h-BN, N_B, at the measured lattice, charge +1, spin 1/2, about D3h symmetry, nucleus: B with 3 N at 1.45 Å, 3.63 Å from the atom with the most spin, mean of 6 alike by DFT-HSE06 (remark: in a test radical the isotropic part was over 25% off the all-electron value) → isotropic ¹¹B hyperfine coupling a 0.02 MHz, axial ¹¹B hyperfine coupling b (A∥ = a + 2b) 0.41 MHz